Mg2GeO4 (Imma) (-1% [001] uniaxial strain) was studied in HSE06, where its length of lattice vector a equals 5.832 Å, its b-axis lattice constant equals 11.79 Å, its c-axis lattice parameter equals 8.306 Å, its density equals 4.308 g/cm^3, its average nearest-neighbor distance ⟨d_NN⟩ equals 1.859 Å and its shortest bond length from Mg to its first coordination sphere equals 2.029 Å. As measured, unstrained Mg2GeO4 (olivine, Pnma) has a density of 4.018 g/cm³ (298 K).